DFT results

formula & symmetry & system & method & remark & result \\
\hline
Ni single atom + V_S(top) + V_S(bottom), nearest pair, in free-standing 1T-SnS2 monolayer & - & - & rev-vdW-DF2 on r2SCAN+rVV10 geometries & not checked against measurements & penetration barrier through the sheet from the landing site 1.49 eV \\
electron-impact cracking of SiCl3(NCO) gas to SiCl2(NCO)⁺ + Cl + 2e⁻ & - & - & r2SCAN-D4//ωB97X-D3(BJ) & not checked against measurements & Eth (thermochemical, 0 K) 12.37 eV \\
free-standing SnO monolayer with F at the O site & - & - & rev-vdW-DF2 & a lower bound, as the guest's own compounds aren't counted; not checked against measurements & formation energy at q = 0 under tin-rich conditions with F2 gas as the fluorine source -2.34 eV; formation energy at q = 0 under oxygen-rich conditions with F2 gas as the fluorine source 0.29 eV \\
SiMe3(NEt2) adsorbed on amorphous SiO2 with 4.1 OH per nm² & - & coverage 0.69 per nm², reacted: SiC7H20N (with H from the surface, unbound) & ωB97M-V//r2SCAN+rVV10 & the same calculation in r2SCAN+rVV10 missed its lab check; one small patch, and a learned potential made the glass; the surface is metastable, as it has a lower form; other products may be lower & reactive adsorption energy relative to the gas-phase molecule (negative = exothermic) -1.03 eV \\
gas-phase dissociative electron attachment e⁻ + TMCTS → C4H15O4Si4⁻ (SMILES C[Si]1O[SiH](C)O[SiH](C)O[SiH](C)O1) + H & - & parent molecule: 2,4,6,8-tetramethylcyclotetrasiloxane & PBE0-D3(BJ)//ωB97X-D3(BJ) & not checked against measurements & Eth (thermochemical, 0 K) 2.47 eV \\
O interstitial in amorphous In-Ga-Zn-O (In:Ga:Zn = 10:1:1) & - & at a site where it rests at charge 0 as a peroxide ion, with O bonded to In at 2.28 Å, In at 2.28 Å, and O bonded to Ga at 1.92 Å, In at 2.23 Å, In at 2.60 Å, Fermi level at the conduction band minimum, against ½O2 & r2SCAN & a learned potential made the glass; not checked against measurements, and a related check on crystals missed; one site in one model; includes a lasting rearrangement of the glass & E^f (q = -2) -0.14 eV \\
benzaldehyde adsorbed on hydroxylated monoclinic HfO2(-111), with 2.3 terminal OH and 2.3 bridging OH per nm² & - & adsorbed without dissociation, 0.76/nm² & r2SCAN+rVV10 & - & slab deformation energy 0.25 eV; E_def(adsorbate) 0.06 eV; ΔE_int of the deformed adsorbate and slab -1.78 eV; nonlocal dispersion component of E_ads -0.49 eV \\
L12 Al3Sc(111) / 3 atomic planes of N-terminated rock-salt TiN(111) / L12 Al3Sc(111) junction & - & bottom electrode first and aligned with the top one, 1:4:1 matched surface cells, up to 2.3% strain, close-packed rows parallel & r2SCAN & this method missed its lab check; an idealized interface & work of adhesion between the TiN and the upper Al3Sc 3.82 J m⁻² \\
NiLaSb & No. 194 & r2SCAN lattice parameters and atomic positions & PBEsol + Boltzmann transport with a constant relaxation time & the same calculation in r2SCAN missed its lab check on Hall coefficients for a constant mean free path; the mean Hall coefficient's sign depends on the scattering that is assumed; so anisotropic that a polycrystal's value can lie far from the mean & ordinary Hall coefficient R0 at 295 K in a weak field parallel to a (negative for electron-like carriers) 11.4 ×10⁻¹⁰ m³/C; weak-field ordinary Hall constant at 295 K for a c-axis field (positive if hole-like) 17.6 ×10⁻¹⁰ m³/C; orientation-averaged normal Hall coefficient at 295 K (low field, negative for n-type conduction) 13.5 ×10⁻¹⁰ m³/C \\
4H-SiC & P63mc & As on Si's site next to interstitial O, 4H polytype, charge 0, spin 1/2, on the quasi-cubic site of Si, about C1 symmetry, nucleus: Si with 4 C at 1.88 to 1.89 Å, 2.73 Å from the atom with the most spin & DD-PBE0 on HSE06 geometries & this charge is never the stable one; probably depends on the cell's size; rough, as it's sensitive to the k-mesh; the isotropic part lacks core polarization & A_iso(²⁹Si) -27.0 MHz; anisotropic part b of the silicon-29 hyperfine interaction (where A∥ = a + 2b) -1.80 MHz \\
electron-impact fragmentation of ReOBr gas into the cation ReBr⁺ and the atomic anion O⁻ & - & - & ωB97M-V//ωB97X-D3(BJ) & not checked against measurements; includes a large, rough spin-orbit shift & Eth (thermochemical, 0 K) 12.88 eV \\
breakup of free SnCl2(CO)⁻ (a cluster of weakly interacting fragments) into the SnCl2⁻ anion and neutral CO & - & - & ωB97M-V//ωB97X-D3(BJ) & not checked against measurements & fragmentation energy at 0 K 0.11 eV \\